Calculated properties

## bare Mo(110) versus dried amorphous SiO2, with strained, exposed Si and 1.4 free OH per nm², initial uptake of MoO2Cl2 after the inhibitor aniline (100 Pa; a full layer wherever it stays), p_precursor = 10 Pa
transition-state theory on r2SCAN+rVV10 (no better than guessing on published processes) results
remark: this method missed its lab check on sticking probabilities; first steps on ideal surfaces, not a film's selectivity; one patch of a glass that a learned potential made; the limits are for a further step that takes 1 s or no time; the slab has a lower form; this approach missed its lab check on selectivity; uptake on Mo(110) may be too high; uptake on dried SiO2 is rough
lower limit of log10 of the uptake rate on Mo(110) over that on dried SiO2 (250 °C): -1.5
upper limit of log10 of the uptake rate on Mo(110) over that on dried SiO2 (250 °C): 7.5